Computed values

AsGa3N2 (Imm2); PET-MAD-S 1.6 (machine-learned potential); ΘD (elastic): 467.8 K